Pd8Ga (I4/mmm) by DFT-r2SCAN => electron occupation of the 4d subshell per palladium atom 9.3, centroid of the occupied Pd 4d PDOS (EF = 0) -2.50 eV, electron occupation of the 4s subshell per gallium atom 1.1, centroid of the occupied Ga 4s PDOS (EF = 0) -7.31 eV, electron occupation of the 4p subshell per gallium atom 2.0, centroid of the occupied Ga 4p PDOS (EF = 0) -4.02 eV
TeSe2 (R-3m) by r2SCAN+rVV10 => mean atomic volume 28.0 Å3/atom
C12H8Cl2CoN4S2 (P-1) by r2SCAN+rVV10 => Bader volume averaged over Co sites 9.5 Å3, Bader volume averaged over C sites 10.3 Å3, Bader volume averaged over N sites 15.0 Å3, Bader volume averaged over H sites 6.0 Å3, Bader volume averaged over S sites 27.3 Å3, Bader volume averaged over Cl sites 30.6 Å3
Ta4NbRu3 (P4/mmm) by DFT-r2SCAN => electron occupation of the 5d subshell per tantalum atom 3.8, centroid of the occupied Ta 5d PDOS (EF = 0) -3.26 eV, electron occupation of the 4d subshell per niobium atom 4.6, centroid of the occupied Nb 4d PDOS (EF = 0) -2.40 eV, electron occupation of the 4d subshell per ruthenium atom 7.3, centroid of the occupied Ru 4d PDOS (EF = 0) -3.59 eV
Pb2SnAs2S6 (P-3) by r2SCAN+rVV10 => E_form -0.38 eV/atom
MgFeV(P2O7)2 (P1) by r2SCAN+U => antiferromagnetic ordering temperature 7.7 K, mean-field transition temperature TMF 13 K, paramagnetic Curie temperature θp -4.6 K, energy width of the spin-wave spectrum 2.5 meV, speed of the fastest magnons 0.66 km/s, velocity of the slowest spin waves 0.19 km/s
H-type La2Si2O7 (P-1) by DFT-r2SCAN => modulus of hydrostatic compression 81.0 GPa
Ti20Al3Si9 (Pm) by DFT-r2SCAN => mean atomic volume 15.7 Å3/atom
Mg4In2Sn3 (P-1) by DFT-r2SCAN => colour parameter L* 93, a* value 0.00, CIELAB yellow-blue coordinate b* 0.00, chroma (C*ab) 0.00
Li2HfTiRh2Ge2 (P-4m2) by r2SCAN shifted to the HSE06 gap => computed absorption edge offset above Eg 0.35 eV, direct-transition absorption onset at α = 10 × 10⁴ cm⁻¹ 2.37 eV, direct optical absorption coefficient α at λ = 589 nm 0.00 per μm, theoretical maximum power conversion efficiency of a 0.5 μm thick solar cell from direct absorption 15.0 %
Ca2ZnGa (P4/mmm) by DFT-r2SCAN => Re εr at 633 nm wavelength -6.0, ε2 at 633 nm 9.3
Ca2Pd5Zn2In (P4/mbm) by DFT-r2SCAN => electron occupation of the 5p subshell per indium atom 2.4, centroid of the occupied In 5p PDOS (EF = 0) -2.54 eV
SrPtAsO6 (P312) by DFT-r2SCAN (remark: metallic, and in good metals electrons carry most of the heat) => Pugh's ratio B/G 2.88, vl 5.20 km/s, transverse speed of sound 2.53 km/s, average sound velocity 2.85 km/s, Debye temp. 357 K, amorphous limit of the lattice thermal conductivity 1.0 W m-1 K-1
K2SrNpF8 (Pmmm) by DFT-r2SCAN => saturation magnetisation μ_0M_s 0.17 T
La2Pt4ZnSi3 (P-4m2) by DFT-r2SCAN => free-carrier plasma energy without interband screening 4.06 eV, smallest principal Drude plasma energy ħω_p 2.33 eV, energy of the lowest plasmon mode 15.30 eV, −ε′/ε″ (633 nm) 0.08, percentage of solar radiation absorbed by an opaque slab 43 %, visible light transmittance of a 10 nm film 36 %
AgSbTeSe (Cm) by r2SCAN+rVV10 => ε2 at 3 eV excluding the intraband (Drude) term 8.0, ε2 at 5 eV excluding the intraband (Drude) term 7.8
monoclinic FeNbO4 (P2/c) by r2SCAN+U => mean atoms-in-molecules (AIM) charge on Fe 1.99 e, mean atoms-in-molecules (AIM) charge on Nb 2.87 e, mean atoms-in-molecules (AIM) charge on O -1.22 e
Rb2LaPmSe4 (P2/m) by r2SCAN+rVV10 => effective mass of electrons 0.62 mₑ
TiMoSn4 (I4/mcm) by DFT-r2SCAN => colour parameter L* 75, a* value 2, CIELAB yellow-blue coordinate b* 1, chroma (C*ab) 2
Rb2CaMnCl6 (Fm-3m) by r2SCAN+U+rVV10 => Bader volume averaged over Rb sites 29.6 Å3, Bader volume averaged over Ca sites 12.4 Å3, Bader volume averaged over Mn sites 10.8 Å3, Bader volume averaged over Cl sites 32.5 Å3
SrPdAl5 (P4/mmm) by DFT-r2SCAN => plasma frequency ωp 5.09 eV, square root of the mean-square Fermi velocity 8.66 ×10⁵ m/s, product of resistivity and mean free path 17.4 ×10⁻¹⁶ Ω m², minimum unscreened plasma frequency 3.64 eV, max. plasma freq. 5.68 eV, product of bulk resistivity and mean free path (ρ0λ) along the optimal axis 14.2 ×10⁻¹⁶ Ω m²
Co2VGe (Fm-3m) by DFT-r2SCAN => Re εr at 633 nm wavelength 26, ε2 at 633 nm 13
LaMg4Pd2 (P42/mnm) by DFT-r2SCAN => ε2 at 0.5 eV excluding the intraband (Drude) term 99, ε2 at 0.75 eV excluding the intraband (Drude) term 49, ε2 at 1 eV excluding the intraband (Drude) term 40, ε2 at 1.25 eV excluding the intraband (Drude) term 31, ε2 at 1.5 eV excluding the intraband (Drude) term 20, ε2 at 2 eV excluding the intraband (Drude) term 15
Li2CaThS4 (P2/m) by DFT-r2SCAN => Vzz at the Ca nucleus 0.80 ×10²¹ V/m², EFG asymmetry parameter η at the Ca site 0.25, absolute value of eQV_zz/h at the calcium nucleus 0.788 MHz, position of the highest-frequency peak in the calcium NQR spectrum 0.168 MHz, Vzz at the Th nucleus -14.9 ×10²¹ V/m², EFG asymmetry parameter η at the Th site 0.99